Simulation summary

crystal & case & functional & remark & result \\
\hline
reaction Al(iPr-amd)* → Al* + iPr-amd* on Al-terminated NiAl(100) & iPr-amd: N,N'-diisopropylacetamidinate & optB88-vdW//rev-vdW-DF2 & this method puts whole depositions too far uphill & reaction energy (each species adsorbed separately) -0.67 eV \\
Ge(100)(2×1) with two Br atoms per dimer (one on each Ge) & etch step (*Ge)2GeBr2 + H2O(g) → (*Ge)GeBr2(OH) + *GeH (H2O breaking the Ge-Ge back bond; once the site has reacted with 1 Br2), A$_{cell}$ = 1.28 nm² & r²SCAN+rVV10 & not checked against measurements; includes the strain of a crowded layer; one ligand starts as a bridge to another atom; other bonds change too & reaction energy (from the separated reactants to the product) -0.50 eV \\
reaction Ni(dmap)2* → Ni(CH3N(CH3)CH2C(CH3)O)(dmap)* + H* on Ni/Si-terminated NiSi(010) (axes b < a < c) & dmap: 1-dimethylamino-2-propoxide & rev-vdW-DF2 & this method puts whole depositions too far uphill & reaction energy (each species adsorbed separately) -0.24 eV \\
decomposition of surface-bound CH$_{3}$OH to surface-bound CH$_{2}$OH and H on Mo(110) with 12.5 coadsorbed CO per nm² & slab cell with a surface area of 1.12 nm² & optB88-vdW//rev-vdW-DF2 & not checked against measurements & reaction energy (each species adsorbed separately) 0.64 eV \\
surface reaction cyclo[CCHCH$_{2}$CHCCHCH$_{2}$CH](ads) → cyclo[CCCH$_{2}$CHCCHCH$_{2}$CH](ads) + H(ads) on Pt(111) & - & optB88-vdW//rev-vdW-DF2 & not checked against measurements & reaction energy (each species adsorbed separately) 0.33 eV \\
Si$_{0.5}$Ge$_{0.5}$(100)-(2×1):F (one F per dimer atom) & etch step (*Ge)(*GeF)(*Si)SiF + H(g) → (*GeF)(*Si)SiHF + *Ge• (H• breaking the Si-Ge back bond, from the Si side), at a site with one Si that starts bonded to F at 1.59, Si at 2.35, Ge at 2.39 and Ge at 2.47 Å, whose 2.39 Å bond breaks, 1.22 nm² cell & HSE06-D3(BJ)//r²SCAN+rVV10 & not checked against measurements; one random arrangement of the alloy & reaction energy (from the separated reactants to the product) -1.13 eV \\
conversion of adsorbed HCHO to adsorbed HCO plus adsorbed hydrogen on Ru(0001) covered beforehand by 0.6 p-cymene per nm² & 1.59 nm² cell, cymene: p-cymene & r²SCAN+rVV10//rev-vdW-DF2 & not checked against measurements; an adsorbed state may be short-lived & reaction energy (each species adsorbed separately) -0.31 eV \\
organosilicate glass (SiCOH) with one methyl group to each Si (modelled as Si22C22O33H66) & reaction Si-CH3 + HBr → Si-Br + CH4 of one molecule with one Si-CH3 bond, lowest found in a search over such bonds & r²SCAN+rVV10 & this method missed its lab check on reaction energies; the glass is a bond-switching model & reaction energy (from the free gas and the empty glass, with the by-product removed to the gas, negative if favourable) -1.20 eV \\
AlN(0001) with 0.75 ML OH and 0.25 ML H$_{2}$O on the top-layer Al sites & etch step *Al + *OH + HCl(g) → *Al-Cl + H2O(g) (HCl turning OH into H2O), A$_{cell}$ = 1.00 nm² & HSE06-D3(BJ)//r²SCAN+rVV10 & not checked against measurements; other bonds change too; the polar slab has an unscreened field; the surface is metastable, as it has a lower form & reaction energy (from the separated reactants to the separated products) -0.41 eV; reaction energy (from the separated reactants to the adsorbed products, before desorption) -0.58 eV \\
elementary step HfF$_{2}$* → HfF* + F* on the Si-terminated (210) surface of HfSi (cell with b < c < a) & - & RPBE//rev-vdW-DF2 & this method puts whole depositions too far uphill & reaction energy (each species adsorbed separately) 0.63 eV \\
surface decomposition of Al(CH$_{3}$)* to Al* + CH$_{3}$* on the mixed Al/Ru termination of RuAl(110) & - & optB88-vdW//rev-vdW-DF2 & this method puts whole depositions too far uphill & reaction energy (each species adsorbed separately) 0.43 eV \\
cleavage of Al(CH$_{3}$)$_{2}$F* into Al(CH$_{3}$)$_{2}$* + F* on a D0₂₃ ZrAl$_{3}$(110) slab terminated by Al & - & rev-vdW-DF2 & this method puts whole depositions too far uphill & reaction energy (each species adsorbed separately) 0.26 eV \\
decomposition of surface-bound Ir(cyclo-C(CH$_{2}$CH$_{2}$)CHCHCHCH) to adsorbed Ir and adsorbed cyclo-C(CH$_{2}$CH$_{2}$)CHCHCHCH on iridium (100) & - & RPBE//rev-vdW-DF2 & this method puts whole depositions too far uphill; an adsorbate's ring lies on the surface, and has nearly left its metal & reaction energy (each species adsorbed separately) 0.09 eV \\
hydroxylated anatase TiO$_{2}$(001), OH_t density = 4.7 nm⁻² (t = terminal) & reaction O-Ti(NMe2)3* → O-Ti(NMe2)(NMeCH2)* + HNMe2 (hydrogen transfer between ligands; following O-H* + Ti(NMe2)4 → O-Ti(NMe2)3* + HNMe2; the grafted Ti is bonded to one O of the surface), in-plane supercell area 1.28 nm² & HSE06-D3(BJ)//r²SCAN+rVV10 & not checked against measurements; its electronic state is in doubt; the starting surface has a lower form & reaction energy (to the separated products, at the best site found) 1.97 eV \\
elementary step *MoO(OH)Br$_{2}$ → *MoO$_{2}$Br$_{2}$ + *H on tetragonal-phase MoSi$_{2}$(110) with mixed Mo/Si termination & - & rev-vdW-DF2 & this method puts whole depositions too far uphill & reaction energy (each species adsorbed separately) 0.02 eV \\
elementary step CH$_{2}$C(CH$_{2}$)NH$_{2}$* → CH$_{2}$C(CH$_{2}$)NH* + H* on the Al/Cu-terminated η2-CuAl(001) surface, with cell axes ordered b < c < a & - & RPBE//rev-vdW-DF2 & not checked against measurements & reaction energy (each species adsorbed separately) -0.26 eV \\